{"compound": "SiH on Ni-terminated delta-Ni2Si(100), cell setting b < a < c", "system": "in-plane cell area 1.05 nm²", "method": "rev-vdW-DF2", "remark": "the surface itself rearranges", "φ (coverage 13.4 nm⁻²) [eV]": 4.35, "mean atoms-in-molecules (Bader) net charge per adsorbate at 13.4 per square nanometre [e]": 0.24, "φ (coverage 15.3 nm⁻²) [eV]": 4.04, "mean atoms-in-molecules (Bader) net charge per adsorbate at 15.3 per square nanometre [e]": 0.19}
{"compound": "Pca2₁ ZrO2 with 12.5% Ti on the cation sites", "system": "biaxially strained (0%) (111) film, one Zr28Ti4O64 special quasi-random supercell, monodomain state, direction 1 the long axis and direction 3 the polar axis, with P measured from fluorite", "method": "DFT-LDA", "remark": "not checked against measurements", "e33 piezoelectric coefficient [C/m²]": -2.20, "e31 piezoelectric coefficient [C/m²]": -2.25, "e32 piezoelectric coefficient [C/m²]": -2.25, "e15 piezoelectric coefficient [C/m²]": -0.41, "e24 piezoelectric coefficient [C/m²]": 0.87}
{"compound": "Sn-doped In2O3 (Ia-3, 9.5×10²⁰ cm⁻³, 3.12% of In sites substituted)", "system": "charge-neutral periodic doping, site bonded to 6 oxygen atoms, cell fixed to the undoped r2SCAN lattice, dopant site symmetry -3, no spin-orbit interaction", "method": "HSE06 on r2SCAN geometries", "remark": "not checked against measurements; another form is close in energy, and other methods may prefer it", "Fermi energy above the conduction band edge for jellium doping of the pure host to the same electron density [eV]": 1.230}
{"compound": "a free-standing (010) film of 4 cation layers cut from polar orthorhombic (Pca21) Hf0.5Zr0.5O2", "system": "polar axis c, Hf and Zr in alternate planes, with 2 H2O taken up on each face per 27 Å² cell", "method": "r2SCAN+rVV10", "remark": "not checked against measurements; sensitive to the arrangement of H; the k-mesh can miss a band edge", "E_vac − E_VBM averaged over both surfaces [eV]": 7.02, "EA (average of both surfaces) [eV]": 2.41, "calculated energy band gap (counting any surface states) [eV]": 4.6}
{"compound": "clean α-Al2O3(0001) surface", "method": "PBEsol ΔSCF on r2SCAN+rVV10 geometries", "remark": "its calibration, in a metal, may not carry over", "vacuum-referenced Al 2p3/2 XPS binding energy of the interior component at a depth of roughly 3 Å (calibrated to a single measured peak) [eV]": 78.47}
{"compound": "molybdenum interstitial in amorphous Nb2O5", "system": "midgap Fermi level", "method": "r2SCAN meta-GGA", "remark": "not checked against measurements; a learned potential made the glass", "minimum-energy charge state q [e]": 6}
{"compound": "aqueous ScF2(H2O)-OSc(OH)2(H2O) + HF + H3O⁺ reaction (Sc–O cleavage, Sc2O3 cluster model)", "system": "via initial addition of the incoming ligand to the metal, 1 M etchant as a preformed complex, 3 added explicit waters", "method": "LC-ωPBE-D3(BJ)/SMD//B3LYP-D4", "remark": "this method missed its lab check; includes the metal's uptake of water; the metal may hold too few waters; forms with a further bridge, which can be much lower, were left out", "Gibbs free energy of the reactant complex relative to the separated reactants at 25 °C [kJ mol⁻¹]": -138.4, "G_rel of the 1st TS (forming Sc–F bond, 25 °C, zero at separated reactants) [kJ mol⁻¹]": -127.2, "relative free energy of the pre-cleavage intermediate carrying a new non-aqua ligand on the metal (25 °C, sum of isolated reactants set to zero) [kJ mol⁻¹]": -181.3, "Gibbs free energy of TS2 (Sc–O bond cleavage) relative to the separated reactants at 25 °C [kJ mol⁻¹]": -137.6, "product-complex free energy at 25 °C, referenced to the free reactants [kJ mol⁻¹]": -160.1}
{"compound": "the reaction Al(C2H5)2(Cp)* → Al(C2H5)(Cp)* + C2H5* on Al-terminated θ-CuAl2(001)", "method": "harmonic transition-state theory on optB88-vdW//rev-vdW-DF2", "remark": "the same calculation in rev-vdW-DF2 missed its lab check on barriers", "log10 of the forward rate constant in s⁻¹ at 200 °C": 11.1, "log10 of the forward rate constant in s⁻¹ at 300 °C": 11.4, "log10 of the forward rate constant in s⁻¹ at 400 °C": 11.7, "log10 of the reaction probability per gas-surface collision at 300 °C": 0.0}